First-principles data

Crystal & Space group & System & Theory & Remark & Result \\
\hline
InGaZnO$_4$ (indium gallium zinc oxide) & P2/m & nitrogen atom occupying an oxygen lattice site adjacent to a lithium atom occupying a zinc lattice site (NO–LiZn), cations ordered, O site, first shell of 2 Ga + 2 Zn with mean distance 1.99 Å, m$_{tot}$ = 1 μB at q = +3 and 2 μB at q = +2, metastable (not lowest-energy) state at q = +2 & DD-r2SCAN & one charge is never the lowest (negative U); such values missed their lab check & vertical excitation energy from the defect level to the CBM, initial charge state +2 2.62 eV; vertical optical emission energy, defect to valence band, charge +2 before capture 1.47 eV \\
monoclinic zirconium(IV) oxide & - & arsenic atom occupying an oxygen lattice site (AsO), O sublattice position coordinated by 3 Zr atoms, mean separation 2.09 Å, total spin magnetization 0 μB (charge state +7), 1 μB (charge state +6) & DFT (r2SCAN) & it has rearranged away from the named sites; one charge is never the lowest (negative U); an unsure charge correction; the host also self-traps holes; such energies were too low in their lab check & vertical valence-band-to-defect transition energy, initial charge +7 3.40 eV \\
anatase TiO2 & I41/amd & N on O's site, net spin 1 μB at charge +4 and 2 μB at charge +3, in a metastable form at charge +4 & HISS & it has rearranged away from the named sites; one charge is never the lowest (negative U); such values missed their lab check & vertical excitation energy from the defect level to the CBM, initial charge state +3 4.30 eV \\
bixbyite In2O3 & Ia-3 & Y on In's site, on the In site with 6 O neighbours at a mean 2.19 Å, net spin 1 μB at charge +1 and 0 μB at charge 0 & HISS & the host also self-traps holes; such values missed their lab check & vertical valence-band-to-defect transition energy, initial charge +1 2.02 eV \\
A-type lanthanum sesquioxide & - & iron atom occupying a lanthanum lattice site (FeLa), total spin moment of 7 μB in the +2 charge state and 6 μB in the +1 charge state & hybrid DFT (HSE06) & the host also self-traps holes; such energies were too low in their lab check & vertical valence-band-to-defect transition energy, initial charge +2 1.88 eV \\
4H-SiC & P63mc & Cl on C's site next to interstitial H, on the quasi-cubic site of C, net spin 1 μB at charge +1 and 0 μB at charge 0, in a metastable form at charge 0 & DFT (r2SCAN) & depends on the cell's size; such energies were too low in their lab check & vertical excitation energy from the defect level to the CBM, initial charge state 0 0.76 eV; vertical optical emission energy, defect to valence band, charge 0 before capture 1.85 eV; vertical valence-band-to-defect transition energy, initial charge +1 2.56 eV \\
ZnO (zinc monoxide) & - & antimony atom occupying a zinc lattice site (SbZn), M$_{tot}$ = 0 μ_B at q = +3, M$_{tot}$ = 1 μ_B at q = +2, metastable state at q = +3 & DD-r2SCAN & one charge is never the lowest (negative U); such values missed their lab check & vertical excitation energy from the defect level to the CBM, initial charge state +2 2.81 eV; vertical optical emission energy, defect to valence band, charge +2 before capture 0.54 eV \\
monoclinic HfO2 & P21/c & Mg on Hf's site next to Ti on Hf's site, net spin 0 μB at charge -2 and 1 μB at charge -3 & DFT (r2SCAN) & the pair isn't bound at some charges; such energies were too low in their lab check & vertical excitation energy from the defect level to the CBM, initial charge state -3 1.60 eV \\